{"compound": "the gas-phase dissociative electron attachment e⁻ + TiCl3(StBu) → TiCl2(StBu)⁻ + Cl", "method": "B2GP-PLYP-D3(BJ)//ωB97X-D3(BJ)", "remark": "not checked against measurements", "thermochemical threshold Eth(0 K) [eV]": 2.56}
{"compound": "β-ZrF₄(100) carrying one extra ZrF₄ formula unit", "system": "reaction Zr* + F* + Si(CH3)3(OCH3)(g) → Zr(OCH3)* + SiF(CH3)3(g) at the added Zr atom (originally bonded to 6 F), 1.54 nm² supercell", "method": "ωB97M-V//r2SCAN+rVV10", "remark": "not checked against measurements; a state may be metastable", "reaction energy of ligand uptake [eV]": -0.49}
{"compound": "SeBr₂ + O⁻ channel of DEA to gaseous SeOBr₂", "method": "PBE0-D3(BJ)//ωB97X-D3(BJ)", "remark": "not checked against measurements", "thermochemical threshold Eth(0 K) [eV]": 2.16}
{"compound": "added La atom in a-SiCN:H (H content 39 at.%)", "system": "+3 charge state, Fermi level at the middle of the gap, averaged over supercells using the most stable site in each", "method": "DD-PBE0 on r2SCAN geometries", "remark": "not checked against measurements; the glass is a bond-switching model; the glass settled further in some cells", "E_sol (ref. free La atom) [eV]": -2.13}
{"compound": "amorphous In-Ga-Zn-O (In:Ga:Zn = 1:2:1)", "system": "Zn atom (neighbours O at 1.92, 1.95, 2.11 and 2.34 Å; H at 1.78 Å; nearest metal In at 3.22 Å; 1.78 Å from the defect) at interstitial H (charge 0; as H on metal; nearest metals Zn at 1.8 Å, Ga at 2.5 Å, Ga at 2.9 Å, Ga at 3.0 Å and Ga at 3.1 Å)", "method": "DFT-r2SCAN", "remark": "a learned potential made the glass; this form is never the stable one in HSE06", "s-channel spin population in the atom's projector augmented-wave sphere [electrons]": -0.004, "atomic p spin population (PAW sphere) [electrons]": 0.016, "d-orbital spin population in the atom's PAW sphere [electrons]": 0.051}
{"compound": "O₃/m-HfO₂(1̄11) adsorption system, fluorinated surface with 18.3 fluorine atoms/nm²", "system": "molecularly adsorbed at 0.76 per nm²", "method": "rev-vdW-DF2//r2SCAN+rVV10", "remark": "not checked against measurements; the surface is metastable, as it has a lower form", "adsorption energy E_ads (negative = exothermic) [eV]": -0.30}
{"compound": "amorphous In-Ga-Zn-O (In:Ga:Zn = 1:4:1)", "system": "Ga atom (bonded to 4 O; 2.77 Å from the defect) at an O vacancy (charge +2; the missing O was bonded to 1 In and 2 Ga; nearest metals In at 2.2 Å, Ga at 2.7 Å, Ga at 2.8 Å, In at 3.3 Å and Ga at 3.5 Å)", "method": "DFT-r2SCAN", "remark": "not checked against measurements; a learned potential made the glass; without the cell's charged background, about 0.2 eV higher per unit of positive charge; with the core hole its sign may differ", "Ga 1s binding energy shift in the initial-state approximation, relative to the Ga mean in the pristine film [eV]": 0.93, "initial-state Ga 1s core-level binding energy shift relative to the same atom in the defect-free structure [eV]": 0.75}
{"compound": "La/Al co-doped SrTiO₃ perovskite (1 La replacing Sr and 1 Al replacing Ti per 4 f.u.)", "system": "lowest-energy ordering found, film strained +1% biaxially in the (001) plane, symmetry P1, pseudocubic axes chosen so that a ≤ b", "method": "PBEsol on r2SCAN+rVV10 geometries", "remark": "not checked against measurements; for one orientation of the dopants", "a-axis Born effective charge averaged over the Ti atoms [e]": 6.49, "average Born effective charge of Ti along the b axis [e]": 6.32, "site-averaged BEC of Ti along c [e]": 6.57, "a-axis Born effective charge averaged over the Al atoms [e]": 3.90, "average Born effective charge of Al along the b axis [e]": 3.93, "site-averaged BEC of Al along c [e]": 3.98}
{"compound": "dissociative electron ionisation of an isolated CBr molecule into C⁺, neutral Br and 2 outgoing electrons", "method": "B2GP-PLYP-D3(BJ)//ωB97X-D3(BJ)", "remark": "not checked against measurements", "thermochemical threshold Eth(0 K) [eV]": 14.60}
{"compound": "the aqueous reaction HF + H6O5Si3 (SMILES O[Si]1(O)O[SiH2]O[SiH2]O1) → SiF(OH)2(OSiH2OSiH2OH)", "system": "undissociated molecules at 1 mol/L in pure water, no explicit solvent", "method": "DLPNO-CCSD(T)/CBS//B3LYP-D4 plus ωB97M-V/SMD solvation", "remark": "checked against only a few measurements; the continuum hydrates HF too weakly", "reaction free energy at 25 °C [kJ mol⁻¹]": -19.2}
{"compound": "zinc-blende AsGa", "space_group": "F4̄3m", "system": "As monovacancy, charge 0, spin 1/2, about Cs symmetry, nucleus: As with 4 Ga at 2.44 to 2.48 Å, 2.48 Å from the atom with the most spin, mean of 2 alike", "method": "r2SCAN on HSE06 geometries", "remark": "this charge is never the stable one; the sign means little, as η is near 1", "⁷⁵As nuclear quadrupole coupling constant [MHz]": 22.1}
{"compound": "CCC* dissociation into C2* and C* on the Si-terminated Mo₃Si(110) surface", "method": "harmonic transition-state theory on rev-vdW-DF2", "remark": "this method missed its lab check on barriers", "log10 of the rate constant of the forward reaction in s⁻¹ at 200 °C": 0.9, "log10 of the rate constant of the forward reaction in s⁻¹ at 300 °C": 3.1, "log10 of the rate constant of the forward reaction in s⁻¹ at 400 °C": 4.7, "log10 of the site-normalized backward rate constant in s⁻¹ at unit coverages, 300 °C": 5.0}
{"compound": "vacant N site near the junction of Si₃N₄ with the (111) surface of Si", "system": "site in the amorphous Si₃N₄ film, 1.2 Å off interface 2, CN = 3 (Si)", "method": "DFT-HSE06", "remark": "one site in one model", "total spin moment in charge state -1 [Bohr magnetons]": 0.00, "R_min(Si-Si) across the vacancy (charge -1) [Å]": 2.71}
{"compound": "CH₃CH(CH₃)NCH₂ adsorbed on the Al/Co termination of CoAl(110)", "method": "optB88-vdW//rev-vdW-DF2", "remark": "the same calculation in rev-vdW-DF2 missed its lab check", "E_ads (negative if bound) [eV]": -2.02, "reaction energy to form it from the gases CH₄, NH₃ and H₂ [eV]": 2.10}
{"compound": "Pca2₁ ZrO₂", "system": "(001)-oriented layer strained biaxially by 0%, whole-crystal polarization flip by way of the tetragonal polymorph", "method": "HSE06 on r2SCAN+rVV10 geometries", "calculated band gap Eg (at the transition state) [eV]": 5.87}
{"compound": "gaseous InF(NH2)⁺", "system": "singlet, cation of: amidofluoroindium", "method": "ωB97X-D3(BJ)", "Hirshfeld partial charge on indium [e]": 1.20, "Hirshfeld partial charge on fluorine [e]": -0.23, "Hirshfeld fragment charge of the amide (NH2) ligand [e]": 0.04}